Crystal & Space group & Case & Functional & Remark & Result \\
\hline
HfZrTi6O16 & P1 & - & DFT (LDA) & doubtful & hole mass (harmonic mean over directions) 2.950 m_e \\
tetragonal HfSrO$_3$ & #140 & - & DFT (PBE) & doubtful & hole mass (harmonic mean over directions) 2.028 m_e \\
ZnInGaTe4 & I-4 & - & WC & - & hole mass (harmonic mean over directions) 0.173 m_e; energy of mixing from ZnIn2Te4 and ZnGa2Te4 in the I-4 structure 1.084 meV/atom \\
ordered W$_{0.5}$Mo$_{0.5}$Se$_{0.25}$S$_{0.25}$Te$_{1.5}$ & #6 & - & DFT (LDA) & - & hole mass (harmonic mean over directions) 2.292 m_e \\
ZnSr$_2$TeO$_6$ & #225 & - & PBEsol+U & doubtful & hole mass (harmonic mean over directions) 1.018 m_e \\
2H-MoTe2 & P63/mmc & - & rev-vdW-DF2 & doubtful & hole mass (harmonic mean over directions) 1.492 m_e \\
Na8TiSn3O12 & C2 & - & r2SCAN+D3(BJ) & doubtful & hole mass (harmonic mean over directions) 5.459 m_e \\
GaTlSeTe & #156 & freestanding sheet, thickness of 2 layers & PBE+D3(BJ) & - & hole mass (harmonic mean over directions) 1.345 m_e \\